Calculated properties

AlGa$_3$P$_4$ [No. 215], Ca dopant on an Al site (Ca$_{\mathrm{Al}}$), alloy with an ordered atomic arrangement by r2SCAN meta-GGA => Ca–P nearest-neighbour bond length for charge 0 2.67 Å, displacement of Ca from the lattice site in charge state 0 0.32 Å, Ca–P nearest-neighbour bond length for charge -1 2.66 Å, displacement of Ca from the lattice site in charge state -1 0.04 Å
Ag atom dissolved interstitially in amorphous HfO$_2$, midgap Fermi level by r2SCAN+rVV10 on r2SCAN geometries (remark: not checked against measurements; a learned potential made the glass) => most stable charge state 1 e
amorphous InGaZnO_x (In/Ga/Zn molar ratio 1/4/1), O atom (bonded to 2 Ga and 1 Zn; to 3 Ga without the defect; 2.97 Å from the defect) at interstitial H (charge -1; as a hydroxyl; nearest metals Ga at 2.5 Å, Ga at 2.5 Å, Ga at 2.7 Å, Ga at 2.9 Å and Zn at 2.9 Å) by r2SCAN meta-GGA (remark: such values missed their lab check; a learned potential made the glass; metals trap two of the electrons, and in HSE06 such forms are almost never as stable as charge +1; includes a lasting rearrangement of the glass) => nuclear quadrupole coupling constant C_Q of ¹⁷O 6.83 MHz, η$_Q$ 0.50
outward F diffusion at the mixed Ru/Si-terminated (110) surface of CsCl-type RuSi, 1.4 F atoms/nm², from the lowest-energy site at a depth of 2.15–4.3 Å to the lowest-energy site within 2.15 Å below the surface by BEEF-vdW on rescaled rev-vdW-DF2 geometries (remark: not checked against measurements; the shallow and deep sites lie at nearly one depth) => overall activation barrier E$_a$ (not ZPE-corrected) 0.15 eV
Ta$_2$N [No. 162], Na dopant on a Ta site (Na$_{\mathrm{Ta}}$), chemical-potential range limited by precipitation of the pure elements or by vacancies forming spontaneously, without other compounds as competing phases by RPBE on r2SCAN geometries (remark: not checked against measurements) => defect formation energy of dissolved Na, Ta-rich chemical potentials, bulk Na reference 2.39 eV, defect formation energy of dissolved Na, N-rich chemical potentials, bulk Na reference 1.21 eV
NbB$_2$ [No. 191], Sb interstitial (Sb$_{\mathrm{i}}$) by optB86b-vdW on r2SCAN geometries (remark: not checked against measurements; it pushes an atom of B off its site) => dissolution energy of Sb, referenced to bulk Sb 13.50 eV
aqueous cleavage of the Si-B bond of SiH2(OH)-BH3⁻ (a cluster model of boron-doped silicon) by water (helped by NH3), direct reaction in 1 M etchant without forming an adduct, 3 extra explicit solvent waters by PBE0-D3(BJ)/SMD//B3LYP-D4 (remark: this method missed its lab check) => ΔG(separated reactants → reactant complex) at 25 °C 19.4 kJ/mol, relative Gibbs energy of transition state 1 with respect to the separated reactants, 2 H transfers, at 25 °C 131.2 kJ/mol, G$_{rel}$ (intermediate, scissile bond intact, 25 °C, zero at separated reactants) 53.9 kJ/mol, Gibbs energy of the second transition state relative to the separated reactants (Si-O forms, Si-B breaks and 2 H transfers, 25 °C) 69.0 kJ/mol, ΔG of the product complex vs. separated reactants (25 °C) -66.2 kJ/mol
hexagonal La$_2$O$_3$, vanadium dopant on a La site, charge +1, spin 1/2, about Cs symmetry, nucleus: O with 1 V at 1.86 Å and 3 La at 2.56 to 2.62 Å, 1.86 Å from the atom with the most spin by PBEsol on HSE06 geometries => ¹⁷O Fermi contact term 2.29 MHz, ¹⁷O dipolar hyperfine coupling T (A∥ = a$_{iso}$ + 2T) -8.63 MHz, nuclear quadrupole coupling constant of ¹⁷O -1.52 MHz, N↑ − N↓ in the atom's Voronoi cell 0.048 electrons
C [Fd-3m], Be on C's site next to a vacancy of C, net spin 1 μB at charge +1 and 0 μB at charge 0 by HSE06 + one-dimensional multiphonon theory (remark: such values missed their lab check badly, and real capture can be far faster) => direct multiphonon-emission cross section for valence-band hole capture at 300 K, q = 0 3e-17 cm², direct multiphonon-emission cross section for valence-band hole capture at 150 K, q = 0 4.4e-17 cm², direct multiphonon-emission cross section for valence-band hole capture at 450 K, q = 0 2.2e-17 cm², direct multiphonon rate coefficient for hole capture at T = 300 K into the defect with initial charge q = 0 4.5e-10 cm³/s, activation energy of the hole capture cross section near 300 K for charge state 0 -0.02 eV
reaction Ni(CH2CHCH2)(Cp)* → Ni(cyclo[CCHCHCHCH])(CH2CHCH2)* + H* on Ni-terminated δ-Ni2Si(100) (axes b < a < c) precovered with 3.8 Cl per nm², surface cell area 1.05 nm² by harmonic transition-state theory on r2SCAN+rVV10//rev-vdW-DF2 (remark: the same calculation in rev-vdW-DF2 missed its lab check on clean surfaces' barriers; the layer rearranges into a higher form than its reference, and a lower one may exist; may be too fast, as any rise to the separated fragments isn't counted) => log10 k$_{fwd}$ (s⁻¹) at 200 °C 0.8, log10 k$_{fwd}$ (s⁻¹) at 300 °C 3.0, log10 k$_{fwd}$ (s⁻¹) at 400 °C 4.6, log10(s$_r$) at 300 °C, with s$_r$ the reactive sticking coefficient without blocking by the layer 0.0
atomic N adsorbed on bare tetragonal SrTiO3(001), SrO-ended, coverage 0.83 per nm² by r2SCAN+rVV10 (remark: the real surface's reconstruction is left out; a bond of the surface opens) => q$_{ads}$ (Bader, net) -0.68 e, vacuum level shift ΔE$_{vac}$ due to adsorption 0.42 eV, absolute value of the Hirshfeld magnetic moment on the adsorbate 0.54 μ_B
reaction Zr(C$_2$H$_4$)F$_3$* → ZrF$_3$* + C$_2$H$_4$* on Al-terminated D0₂₃-ZrAl$_3$(110) by optB88-vdW//rev-vdW-DF2 (remark: this method puts whole depositions too far uphill) => energy of reaction with all species adsorbed separately 0.55 eV
gaseous SeMe(NHtBu), name: (tert-butylamido)(methyl)selenium by ωB97M-V//ωB97X-D3(BJ) => Se 4p AO contribution to the ionized MO (vertical ionization) 88 %, H 1s AO contribution to the ionized MO (vertical ionization) 5 %, RMS radius of the vertically ionized orbital 1.6 Å
hafnon (HfSiO$_4$), P–Ti complex (P$_{\mathrm{Si}}$–Ti$_{\mathrm{Hf}}$), charge -3, spin 1, about C1 symmetry, nucleus: Si with 4 O at 1.60 to 1.63 Å, 3.49 Å from the atom with the most spin by r2SCAN on HSE06 geometries => N↑ − N↓ in the atom's Voronoi cell 0.006 electrons
substitutional C on the Te sublattice next to an adjacent V_Te in the same Te sublayer of unsupported monolayer 2H-MoTe$_2$ by rev-vdW-DF2 (remark: such values missed their lab check) => (0/+) CTL above the VBM -0.20 eV, (0/+) CTL below the CBM 1.31 eV, ε(+1/0) − E$_{vac}$ -5.28 eV, (-/0) CTL above the VBM 0.78 eV, (-/0) CTL below the CBM 0.32 eV, ε(0/-1) − E$_{vac}$ -4.30 eV
extra Sr atom in OSG (SiCOH) with a CH3:Si ratio of 1:3, q = +2, E$_F$ = E$_g$/2 above the VBM, average of the lowest-energy sites of all cells by PBEsol on r2SCAN geometries (remark: not checked against measurements; the glass is a bond-switching model) => dissolution energy relative to bulk Sr -1.49 eV, incorporation energy relative to an isolated Sr atom -3.30 eV
Al(CH3CH(CH2)CH3)(EtCp) adsorbed on Al-terminated Ni2Al3(10-11) by optB88-vdW//rev-vdW-DF2 (remark: the same calculation in rev-vdW-DF2 missed its lab check; an adsorbate's ring lies on the surface, and has nearly left its metal) => energy of formation from Al(s), CH$_4$(g) and H$_2$(g) 7.61 eV
alpha-GaN, As–Mg complex (As$_{\mathrm{N}}$–Mg$_{\mathrm{Ga}}$), charge 0, spin 1/2, about C3v symmetry, nucleus: Mg with 4 N at 1.99 to 2.46 Å and 1 As at 2.52 Å, part of the defect, 2.52 Å from the atom with the most spin by PBEsol on HSE06 geometries (remark: the isotropic part lacks core polarization) => ²⁵Mg isotropic hyperfine coupling constant 2.30 MHz, ²⁵Mg axial hyperfine parameter b (A∥ = a + 2b) -1.27 MHz
anatase TiO$_2$ supercell of 16 formula units with 1 Pb substituting for Ti and 2 F for O, lowest-energy arrangement identified, zero stress, space group P-4m2 by r2SCAN+rVV10 (remark: not checked against measurements) => calculated band-gap energy 2.07 eV
amorphous In-Ga-Zn oxide (In:Ga:Zn = 5:1:3), metal with a share of the trapped electrons at interstitial H (charge -1; with two electrons trapped on metals) by HSE06 on r2SCAN geometries (remark: such values missed their lab check, which had only other elements; a learned potential made the glass; most sites may ionize in a larger cell; some sites aren't minima in HSE06; most sites include a lasting rearrangement of the glass; most sites are probably less stable than at charge +1) => ¹¹⁵In NMR quadrupolar coupling magnitude abs(C_Q), averaged over 32 In sites 250 MHz, smallest absolute ¹¹⁵In quadrupole coupling constant C_Q among 32 sites where the atom is In 77 MHz, ¹¹⁵In C_Q magnitude (max. of 32 In sites) 453 MHz, 1σ spread in the magnitude of C_Q(¹¹⁵In) across 32 In sites 88 MHz, mean abs(C_Q) of ¹¹⁵In bonded to 3 O (8 sites) 333 MHz, mean abs(C_Q) of ¹¹⁵In bonded to 4 O (17 sites) 225 MHz
baddeleyite (ZrO$_2$), C–N complex (C$_{\mathrm{O}}$–N$_{\mathrm{O}}$), charge +2, spin 1/2, on the O site with 3 Zr at a mean 2.09 Å and the O site with 3 Zr at a mean 2.09 Å, about C1 symmetry, nucleus: Zr with 5 O at 2.06 to 2.18 Å, 1 N at 2.28 Å and 1 C at 2.29 Å, 2.29 Å from the atom with the most spin by PBEsol on HSE06 geometries (remark: hardly checked against measurements for such a metal; much of the isotropic part may be the PAW potential's error; the isotropic part is numerically unsure by about 3 MHz; the orbital term is left out, and may be large; the isotropic part lacks core polarization) => ⁹¹Zr isotropic hyperfine coupling constant 19.6 MHz
the aqueous cleavage of the Sc-O bond of ScCl2(H2O)-OSc(OH)2(H2O) (a cluster model of Sc2O3) by water, 3 further explicit waters, in pure water, hydrolysis by ωB97M-V/C-PCM//B3LYP-D4 (remark: this method missed its lab check; the metal has fewer neighbors than in many solids, so may react far more easily than its film; the metal may hold too few waters; ωB97M-V's barriers on metals are below measured ones; forms with a further bridge, which can be much lower, were left out) => overall free-energy barrier ΔG‡ (25 °C, largest climb from the reactants or any earlier minimum) 64.9 kJ/mol, log10 of the per-bond transition state theory rate in s⁻¹ at 25 °C in pure H2O 1.4
a Ga vacancy near the interface of Al2SiO5 on GaN(0001), 1.5 Å into the GaN from interface 2, the N face, (000-1), of GaN against Al2SiO5, at a site bonded to 4 N, Fermi level at the VBM of GaN, against α-Ga by r2SCAN meta-GGA (remark: one site in one model; the defect moves or rebonds away from this site; not checked against measurements) => E$_{form}$(q = +2) 4.25 eV, E$_{form}$(q = +1) 5.45 eV
In-Ga-O in the amorphous phase (In:Ga at. ratio 3:1), O atom (bonded to 4 In; to 3 In without the defect; 3.26 Å from the defect) at an O vacancy with one H 3.6 Å away (charge -1; as H on metal; the missing O was bonded to 3 In and 1 Ga; the metals nearest to the vacant site are Ga at 1.3 Å, In at 1.7 Å, In at 2.6 Å, In at 2.6 Å and In at 3.7 Å) by LAK on r2SCAN geometries (remark: such values missed their lab check; a learned potential made the glass; metals trap two of the electrons, and in HSE06 such forms are almost never as stable as charge +1) => nuclear quadrupole coupling constant C_Q of ¹⁷O -2.75 MHz